Simulation summary

Crystal, System, Method, Remark, Result
gaseous Ta(OMe)2⁺, "triplet, cation of: dimethoxotantalum", ωB97X-D3(BJ), a ground state's spin is unsure, Ta Hirshfeld charge 0.96 e; net Hirshfeld charge per methoxo group 0.02 e; Hirshfeld spin density on Ta 1.94; integrated Hirshfeld spin density on each methoxo ligand 0.03
gaseous TaCl3I⁺, "singlet, cation of: trichloroiodotantalum", ωB97X-D3(BJ), -, Ta Hirshfeld charge 0.66 e; q_Hirshfeld per Cl atom 0.04 e; I Hirshfeld charge 0.21 e
gaseous TaH2F3, name: trifluorodihydridotantalum, ωB97X-D3(BJ), -, Ta Hirshfeld charge 0.84 e; q_Hirshfeld per H atom -0.11 e; algebraically smallest Hirshfeld charge of an individual fluorine atom -0.22 e; max. Hirshfeld charge on one F atom -0.20 e
gaseous TaCl4(NC4H8), name: tetrachloro(pyrrolidino)tantalum, ωB97X-D3(BJ), -, Ta Hirshfeld charge 0.63 e; algebraically smallest Hirshfeld charge of an individual chlorine atom -0.19 e; max. Hirshfeld charge on one Cl atom -0.17 e; Hirshfeld charge on the pyrrolidino ligand 0.09 e
gaseous TaCl4(OiPr)⁺, "doublet, cation of: tetrachloro(isopropoxo)tantalum", ωB97X-D3(BJ), -, Ta Hirshfeld charge 0.72 e; algebraically smallest Hirshfeld charge of an individual chlorine atom -0.03 e; max. Hirshfeld charge on one Cl atom 0.08 e; q_Hirshfeld(OiPr) 0.18 e; Hirshfeld spin density on Ta 0.01; lowest Hirshfeld atomic spin density among the Cl atoms 0.00
gaseous Ta(NMe2)4⁻, "singlet, anion of: tetrakis(dimethylamido)tantalum", ωB97X-D3(BJ), the ion is at best metastable, Ta Hirshfeld charge 0.34 e; Hirshfeld charge on each NMe2 ligand -0.34 e
gaseous TaHCl, name: chlorohydridotantalum, ωB97X-D3(BJ), a ground state's spin is unsure, Ta Hirshfeld charge 0.35 e; H Hirshfeld charge -0.17 e; Cl Hirshfeld charge -0.18 e; Hirshfeld spin density on Ta 2.92; Hirshfeld spin density on H 0.03; Hirshfeld spin density on Cl 0.05
gaseous Ta(SiCl3)Cl4, name: tetrachloro(trichlorosilyl)tantalum, ωB97X-D3(BJ), -, Ta Hirshfeld charge 0.47 e; Hirshfeld charge on the trichlorosilyl ligand -0.02 e; minimum Hirshfeld atomic charge among terminal Cl atoms on the central Ta -0.13 e; maximum partial charge (Hirshfeld) of any monatomic Cl ligand on the central Ta -0.08 e
gaseous Ta(NtBu)Cl3⁺, "doublet, cation of: (tert-butylimido)trichlorotantalum", ωB97X-D3(BJ), -, Ta Hirshfeld charge 0.75 e; Hirshfeld charge q(NtBu) 0.28 e; algebraically smallest Hirshfeld charge of an individual chlorine atom -0.01 e; max. Hirshfeld charge on one Cl atom 0.01 e; Hirshfeld spin density on Ta 0.11; Hirshfeld spin population on the NtBu ligand 0.81
gaseous TaO(NH2)⁺, "doublet, cation of: amidooxotantalum", ωB97X-D3(BJ), -, Ta Hirshfeld charge 1.15 e; O Hirshfeld charge -0.26 e; sum of Hirshfeld atomic charges in the amido ligand 0.11 e; Hirshfeld spin density on Ta 1.02; Hirshfeld spin density on O -0.01; amido ligand spin population (Hirshfeld) 0.00
gaseous TaCl5(NMe3)⁺, "doublet, in loosely held pieces, cation of: pentachloro(trimethylamine)tantalum", ωB97X-D3(BJ), -, Ta Hirshfeld charge 0.62 e; algebraically smallest Hirshfeld charge of an individual chlorine atom -0.20 e; max. Hirshfeld charge on one Cl atom -0.05 e; Hirshfeld spin density on Ta 0.00; Hirshfeld atomic spin population of each Cl 0.00
gaseous TaCl, name: tantalum monochloride, ωB97X-D3(BJ), a ground state's spin is unsure, Ta Hirshfeld charge 0.16 e; Cl Hirshfeld charge -0.16 e; Hirshfeld spin density on Ta 1.95; Hirshfeld spin density on Cl 0.05
gaseous TaHF4, name: tetrafluorohydridotantalum, ωB97X-D3(BJ), -, Ta Hirshfeld charge 0.93 e; H Hirshfeld charge -0.09 e; algebraically smallest Hirshfeld charge of an individual fluorine atom -0.22 e; max. Hirshfeld charge on one F atom -0.20 e
gaseous Ta(NEt)Cl3⁻, "doublet, anion of: trichloro(ethylimido)tantalum", ωB97X-D3(BJ), -, Ta Hirshfeld charge 0.40 e; Hirshfeld charge on the ethylimido ligand -0.40 e; algebraically smallest Hirshfeld charge of an individual chlorine atom -0.35 e; max. Hirshfeld charge on one Cl atom -0.29 e; Hirshfeld spin density on Ta 0.82; Hirshfeld spin population on the ethylimido ligand -0.01
gaseous TaCl2(NMe2)⁻, "doublet, anion of: dichloro(dimethylamido)tantalum", ωB97X-D3(BJ), a ground state's spin is unsure, Ta Hirshfeld charge -0.01 e; q_Hirshfeld per Cl atom -0.33 e; net charge on the dimethylamino ligand from Hirshfeld population analysis -0.33 e; Hirshfeld spin density on Ta 0.90; Hirshfeld atomic spin population of each Cl 0.01; Hirshfeld spin density on the NMe2 ligand 0.07
gaseous TaF5(thf), name: pentafluoro(tetrahydrofuran)tantalum, ωB97X-D3(BJ), -, Ta Hirshfeld charge 0.87 e; algebraically smallest Hirshfeld charge of an individual fluorine atom -0.24 e; max. Hirshfeld charge on one F atom -0.20 e; Hirshfeld charge on the tetrahydrofuran ligand 0.32 e